| Compound | Space group | System | Method | Remark | Result |
|---|---|---|---|---|---|
| germanium(II) telluride | - | two-dimensional structure | r²SCAN | - | electron affinity (EA) 3.56 eV |
| Rh3Ti | P63/mmc | rhodium-site ruthenium, 1 in 18 | r²SCAN+rVV10 | - | average DOS within approximately ±0.4 eV of the Fermi level 0.812 states/eV per atom |
| Ca2Pt4SnSi3 | P-4m2 | neutral Si vacancy (4-fold site), 30-atom cell | r²SCAN | - | average outward displacement of the defect's nearest neighbors 0.307 Å; maximum host-atom displacement Δr_max 0.372 Å |
| PdLa2As | Cmcm | (001) surface, 6.5 Å film | GGA-PBEsol | - | WF 3.05 eV |
| Al3InAs3Sb | Cm | (010) surface, 4.2 Å film | HSE06 | - | average nearest-neighbour interatomic distance 2.453 Å; slab thickness d between the centres of the outermost atoms 3.221 Å; separation of the closest pair of atoms 2.389 Å |
| Mo5S3Se7 | Cm | two-dimensional structure, 1 layer | MS0 | doubtful: it includes the strain energy of another functional's geometry | formation energy per atom -0.70 eV per atom |
| Pt5TiP | P4/mmm | - | mBEEF | - | volume 14.7 Å³/atom |
| ZnY3 | P4/mmm | zinc-site cadmium, 1 in 8 | r²SCAN | - | lattice parameter along the a axis 3.588 Å; c-axis lattice parameter 8.851 Å; average distance from the impurity site to the 8 nearest atoms 3.155 Å; volume change per atom 0.808 % |
| SrGeF6 | Fm-3m | (110) surface, 8.9 Å film | N12 | - | VBM depth below vacuum 7.84 eV |
| RuRhPtAl3 | Amm2 | (010) surface, 6.2 Å film | r²SCAN | - | average DOS within approximately ±0.2 eV of the Fermi level 0.445 states/eV per atom |
| Ta2Pb2Se3S | Cm | - | r²SCAN | - | formation energy per atom -0.83 eV per atom |
| Cd3Pb3S5Se | P1 | neutral sulfur-on-lead antisite (site 1 of 3), 24-atom cell | r²SCAN | - | average outward displacement of the defect's nearest neighbors -0.022 Å; maximum host-atom displacement Δr_max 0.345 Å |